DFT results

Compound; System; Theory; Remark; Thermodynamic threshold (T = 0 K) [eV]
gas-phase dissociative ionization e⁻ + Ru(EtCp)Me(CO)2 → RuMe(CO)2 + EtCp⁺ + 2 e⁻; -; PBE0-D3(BJ)//ωB97X-D3(BJ); "not checked against measurements; a ground state's spin is unsure"; 11.91
ZnCl⁺ formation from gas-phase ZnHCl (e⁻ + ZnHCl → ZnCl⁺ + H + 2e⁻); -; B2GP-PLYP-D3(BJ)//ωB97X-D3(BJ); not checked against measurements; 12.20
dissociative attachment process e + CCl2I2 → Cl⁻ + CClI2 in the gas phase; -; B2GP-PLYP-D3(BJ)//ωB97X-D3(BJ); not checked against measurements; -0.72
F⁻ + CF3CFCH channel in DEA to gaseous CF3CF=CHF; parent molecule: (Z)-1,2,3,3,3-pentafluoropropene; r²SCAN-D4//ωB97X-D3(BJ); not checked against measurements; 1.81
gas-phase dissociative ionization e⁻ + tBu-dad → (CH3)3CNCHCHN + tBu⁺ + 2 e⁻; parent molecule: 1,4-di-tert-butyl-1,4-diazabutadiene; ωB97M-V//ωB97X-D3(BJ); -; 9.78
the gas-phase ion-pair formation e⁻ + H2SO4 → HOSO3⁻ + H⁺ + e⁻; parent molecule: sulfuric acid; ωB97M-V//ωB97X-D3(BJ); not checked against measurements; 13.37
gas-phase ion-pair formation e⁻ + ScCl2(OEt) → ScCl(OEt)⁺ + Cl⁻ + e⁻; -; CCSD(T)//ωB97X-D3(BJ); not checked against measurements; 8.08
gas-phase dissociative ionization e⁻ + Se(NMe2)(OH) → Se(OH)⁺ + NMe2 + 2 e⁻; -; ωB97M-V//ωB97X-D3(BJ); not checked against measurements; 11.34
the gas-phase dissociative electron attachment e⁻ + Si(OH)2 → Si(OH)⁻ + OH; -; B2GP-PLYP-D3(BJ)//ωB97X-D3(BJ); not checked against measurements; 4.98
the gas-phase dissociative electron attachment e⁻ + GeH4 → GeH3 + H⁻; -; PBE0-D3(BJ)//ωB97X-D3(BJ); not checked against measurements; 2.88
the gas-phase dissociative electron attachment e⁻ + SeH(SMe) → SeH⁻ + SMe; -; r²SCAN-D4//ωB97X-D3(BJ); not checked against measurements; 0.19
gas-phase ion-pair formation e⁻ + InMe(NMe2)2 → In(NMe2)2⁺ + CH3⁻ + e⁻; -; B2GP-PLYP-D3(BJ)//ωB97X-D3(BJ); "not checked against measurements; a ground state's spin is unsure"; 8.96